When Ni4TiAl3 [Im-3m] is calculated with PET-OMat-S (machine-learned potential), the polycrystalline P-wave velocity is 6.265 km/s, the transverse elastic wave velocity in the polycrystal is 3.192 km/s and the θ_D from elastic constants is 459.5 K.